{"compound": "Si dangling bond back-bonded to three O atoms near the interface of SiO2 on Si0.75Ge0.25(110) strained to Si", "system": "z = 4.3 Å into amorphous SiO2, with z = 0 at interface 2", "method": "HSE", "remark": "one site in one model; one charge is only metastable; this method missed its lab check", "vertical level above valence band of Si0.75Ge0.25 (charge -1 to 0) [eV]": 0.37, "relaxation energy after the vertical transition (charge -1 to 0) [eV]": 1.36, "mass-weighted displacement ΔQ between the charge states (0/-1) [amu^½ Å]": 2.4}